DFT results

| compound | symmetry | method | result |
|---|---|---|---|
| Al4SbN3 | Cm | DFT (r2SCAN) | mean N–neighbor distance (4 nearest neighbors) 1.982 Å; mean Sb–neighbor distance (4 nearest neighbors) 2.760 Å |
| GaAl3N3As | Pm, #6 | DFT (r2SCAN) | mean N–neighbor distance (4 nearest neighbors) 1.974 Å |
| GaIn4AsN4 | Cm, #8 | DFT (r2SCAN) | mean N–neighbor distance (4 nearest neighbors) 2.148 Å; mean As–neighbor distance (4 nearest neighbors) 2.545 Å |
| MgGePN | I212121, #24 | DFT (r2SCAN) | mean N–neighbor distance (4 nearest neighbors) 2.069 Å |